Task: estimate the optPBE-vdW result for Al incorporated on the Zn sublattice in ordered SrMg0.8Zn0.2 in P4/mmm, No. 123 (1 in 4).
Answer: density of states within about 0.4 eV of the Fermi level 0.854 states/eV per atom

Task: estimate the HSE06 hybrid DFT result for a neutral Ni-on-La antisite defect in La2PdNi3Ga4 in P-4m2, No. 115 (30-atom cell).
Answer: density of states within about 0.4 eV of the Fermi level 0.508 states/eV per atom

Task: estimate the LAK result for HfPd2 in I4/mmm, No. 139.
Answer: density of states within about 0.4 eV of the Fermi level 0.502 states/eV per atom

Q: What does WC give for Re on a lattice site in hcp Co (1 in 36)?
A: The density of states within about 0.4 eV of the Fermi level is 1.060 states/eV per atom, the spin polarisation near the Fermi level is -32.49 %, the net spin moment of the cell is 50.45 μB and the largest spin moment on one atom is 1.654 μB.

Q: What does HSE06 hybrid DFT give for a neutral vacant O site (next to 1 Nb and 2 Ti) in HfNbTi2O8 in Immm, No. 71 (36-atom cell)?
A: The density of states within about 0.4 eV of the Fermi level is 0.094 states/eV per atom, the spin polarisation near the Fermi level is 81.09 %, the net spin moment of the cell is 3 μB and the largest spin moment on one atom is 0.538 μB.

Task: estimate the GGA-PBEsol result for Ba2VSe3S in P21.
Answer: density of states within about 0.4 eV of the Fermi level 0.416 states/eV per atom, spin polarisation near the Fermi level 91.09 %, largest spin moment on one atom 0.941 μB and energy of mixing from Ba2VS4 and Ba2VSe4 in the P21/m structure -3.269 meV/atom

Q: What does r2SCAN meta-GGA give for Ni incorporated on the Co sublattice (next to 2 Cu and 6 Sn) in Co2AuCu3Sn6 in P312, No. 149 (1 in 6)?
A: The density of states within about 0.4 eV of the Fermi level is 0.448 states/eV per atom.

Q: What does HSE12s+SOC give for Sr2Ni in P-1, No. 2?
A: The density of states within about 0.4 eV of the Fermi level is 0.711 states/eV per atom.